First-principles data

InCuGeS₄ (I4̄), same cell size and shape as CuInSiS₄ by r2SCAN (remark: without LO-TO splitting) -> highest optical phonon frequency at Γ 395 cm^-1
CdInGa4 (I-4m2) by HISS (remark: doubtful: the cell and its end members may not have kept one structure) -> energy relative to the composition-weighted average of InGa₂ and CdGa₂ in their Fd3̄m forms -1.324 meV per atom
Th3P4-type Zr₃N₄, under biaxial strain of +1% in the (001) plane by PET-OMat-S (machine-learned potential) -> strain energy per atom 2.447 meV per atom, average in-plane stress (tensile positive) 3.405 GPa
Hf₂SiGeO₈ (I4̄m2) by r²SCAN+D3(BJ) -> mean atomic volume 11.1 Å³ per atom
NbVRh4Sn2 (Cmmm) by PET-OMat-S (machine-learned potential) (remark: not the ground state) -> E_f -0.42 eV atom⁻¹
Co₄V₄SiGe₃ (P4̄3m), at 16 GPa by GW (G0W0 from PBEsol) -> calculated lowest direct band-gap energy E_dir 1.440 eV
Bi₄Te₄SeS (P2/m), same cell size and shape as Sn₄Te₄SeS by LDA -> min. optical phonon freq. at Γ (imag. as negative) 48.41 cm^-1
MoO₂I₂ (C2/c), at 4 GPa by HSEsol+SOC -> calculated bandgap 0.00 eV
Pb5SSe2Te2 (I4mm) by PET-OMAD-S (machine-learned potential) -> E_f -0.44 eV atom⁻¹
AgSbSe (C2/m), same cell size and shape as AgSbTe by PBEsol -> electronic density of states near the Fermi level (within about 0.2 eV) 0.305 states/eV per atom
ordered Sn₀.₈Ge₀.₂Te (I4) by HSE06 -> mean atomic volume 31.4 Å³ per atom
Ti₃GeN₂ (P6₃/mmc) by rev-vdW-DF2 -> electronic density of states near the Fermi level (within about 0.4 eV) 0.467 states/eV per atom
ZnAuZr₂ (Pmmm) by PET-OMat-S (machine-learned potential) -> min. optical phonon freq. at Γ (imag. as negative) 93.27 cm^-1
AgAuCa₂ (P4/mmm) by HISS+SOC -> min. optical phonon freq. at Γ (imag. as negative) 29.52 cm^-1
In₆AgPt (P6̄m2) by PBEsol -> electronic density of states near the Fermi level (within about 0.2 eV) 0.404 states/eV per atom
IrSn2 (I4/mcm) by rSCAN (remark: doubtful: it includes the strain energy of another functional's geometry) -> E_f -0.22 eV atom⁻¹